DFT results

Within PBEsol, a (10-10) slab of GaIrFe [P-62m] (4.1 Å film) is found to have a density of states within about 0.2 eV of the Fermi level of 1.027 states/eV per atom, a spin polarisation near the Fermi level of -31.04 % and a largest spin moment on one atom of 2.849 μB.

Within r2SCAN+SOC, TiPSe [Immm] is found to have a density of states within about 0.2 eV of the Fermi level of 0.169 states/eV per atom.

LaRhNiSi2 [P4/nmm] was studied in HSE12s, where its density of states within about 0.2 eV of the Fermi level equals 0.280 states/eV per atom.

Within r²SCAN, Co2Rh7 [P-31m] (remark: not the ground state) is found to have a density of states within about 0.2 eV of the Fermi level of 1.216 states/eV per atom, a spin polarisation near the Fermi level of -6.25 % and a largest spin moment on one atom of 2.253 μB.

Within PBEsol, a (001) slab of GaPtDy [Pnma] (3.8 Å film) is found to have a density of states within about 0.2 eV of the Fermi level of 2.877 states/eV per atom, a spin polarisation near the Fermi level of -82.41 % and a largest spin moment on one atom of 4.566 μB.

A slab cut parallel to the (10-10) plane of Zr3O (about 8 Å thick, with S for the outermost O) was studied in vdW-DF3-opt1, where its density of states within about 0.2 eV of the Fermi level equals 0.749 states/eV per atom.

A (0001) slab of Zn3Zr [P63/mmc] (4.3 Å film) was studied in LDA (remark: doubtful), where its density of states within about 0.2 eV of the Fermi level equals 0.861 states/eV per atom.

A (100) slab of IrZrP [Pnma] (6.5 Å film) was studied in GAM, where its density of states within about 0.2 eV of the Fermi level equals 0.510 states/eV per atom.

The (10-10) surface of YAlSi [P-62m] (18.1 Å film) was studied in PBEsol, where its density of states within about 0.2 eV of the Fermi level equals 0.510 states/eV per atom.

Within r²SCAN, a (100) slab of Pt3Co [I4/mmm] (5.7 Å film) is found to have a density of states within about 0.2 eV of the Fermi level of 0.993 states/eV per atom and a largest spin moment on one atom of 2.342 μB.

Within HSE06, Ru5WSc4 [P4/mmm] is found to have a density of states within about 0.2 eV of the Fermi level of 0.348 states/eV per atom.

Within PBEsol, the (010) surface of Sc3RhCo2Ge3 [Amm2] (5.5 Å film) is found to have a density of states within about 0.2 eV of the Fermi level of 0.928 states/eV per atom, a spin polarisation near the Fermi level of -1.78 % and a largest spin moment on one atom of 0.672 μB.

A (101) slab of PtRh2Sc3 [P4/mmm] (9.1 Å film) was studied in r²SCAN, where its density of states within about 0.2 eV of the Fermi level equals 0.441 states/eV per atom.

Within LDA, the (110) surface of Ni2Zr2Ge3 [Cmcm] (7.6 Å film) is found to have a density of states within about 0.2 eV of the Fermi level of 0.720 states/eV per atom.

A (10-10) slab of In2La6Sb [P-62m] (15.1 Å film) was studied in PBEsol, where its density of states within about 0.2 eV of the Fermi level equals 1.593 states/eV per atom.

Within rVV10, a 2D form of MnGeSe4 [P2/m] (2 layers) is found to have a density of states within about 0.2 eV of the Fermi level of 0.320 states/eV per atom, a spin polarisation near the Fermi level of -13.60 % and a largest spin moment on one atom of 2.770 μB.

Within r²SCAN, a slab cut parallel to the (10-10) plane of Mn3Zr3Ge2Si (about 11 Å thick (on the ordered crystal's own axes), with Sn for the outermost Ge) is found to have a density of states within about 0.2 eV of the Fermi level of 0.620 states/eV per atom, a spin polarisation near the Fermi level of -12.88 % and a largest spin moment on one atom of 3.191 μB.

Within LDA, a (111) slab of Sn2Sc6O [Fm-3m] (10.2 Å film) is found to have a density of states within about 0.2 eV of the Fermi level of 1.319 states/eV per atom.

Within LDA, TaRuCo2 [I4/mmm] is found to have a density of states within about 0.2 eV of the Fermi level of 0.810 states/eV per atom and a mean Fermi velocity of 3.077 10⁵ m/s.

A (010) slab of AlCu2Co [C2/m] (4.0 Å film) was studied in r²SCAN (remark: doubtful), where its density of states within about 0.2 eV of the Fermi level equals 0.389 states/eV per atom.

A (110) slab of Zn4Rh5Si [P4/mmm] (4.2 Å film) was studied in EV93 (remark: doubtful), where its density of states within about 0.2 eV of the Fermi level equals 1.042 states/eV per atom.

A (010) slab of Mo2W2Ta3 [P-1] (11.9 Å film) was studied in PBEsol, where its density of states within about 0.2 eV of the Fermi level equals 0.728 states/eV per atom.

The (110) surface of Au8Ga2Sb [C2/m] (11.2 Å film) was studied in HSE06 (remark: doubtful), where its density of states within about 0.2 eV of the Fermi level equals 0.244 states/eV per atom.

A (100) slab of Au5Pd4 [I4/mmm] (17.0 Å film) was studied in HSE06, where its density of states within about 0.2 eV of the Fermi level equals 0.282 states/eV per atom.

The (001) surface of VB3 [C2/m] (11.0 Å film) was studied in r2SCAN+rVV10, where its density of states within about 0.2 eV of the Fermi level equals 0.449 states/eV per atom.

Within vdW-DF3-opt2, a (100) slab of CuAu [I41/amd] (11.3 Å film) (remark: doubtful) is found to have a density of states within about 0.2 eV of the Fermi level of 0.339 states/eV per atom.

A (100) slab of Co2Y2Mg3 [Cmmm] (9.3 Å film) was studied in HISS, where its density of states within about 0.2 eV of the Fermi level equals 0.480 states/eV per atom.

Within HSE06, CuNi3Fe2 [P4/mmm] is found to have a density of states within about 0.2 eV of the Fermi level of 0.434 states/eV per atom, a spin polarisation near the Fermi level of -57.32 % and a largest spin moment on one atom of 3.228 μB.

Within HSE06, a (001) slab of ZrScTe [P4/nmm] (7.9 Å film) is found to have a density of states within about 0.2 eV of the Fermi level of 1.092 states/eV per atom.

A (101) slab of PtZr4Si [P4/mcc] (8.3 Å film) was studied in r2SCAN+SOC, where its density of states within about 0.2 eV of the Fermi level equals 0.936 states/eV per atom.

A slab cut parallel to the (101) plane of Ru2BaAs2 (about 8 Å thick (on the ordered crystal's own axes), with Bi for the outermost As) was studied in LDA, where its density of states within about 0.2 eV of the Fermi level equals 0.983 states/eV per atom.

A (110) slab of AgPt5 [P4/mmm] (7.8 Å film) was studied in r²SCAN (remark: doubtful), where its density of states within about 0.2 eV of the Fermi level equals 1.345 states/eV per atom.